According to PBE, cubic lead titanium oxide (starting symmetry: Pmmm) has an energy difference ΔE with respect to the P4mm phase of 41.23 meV/atom.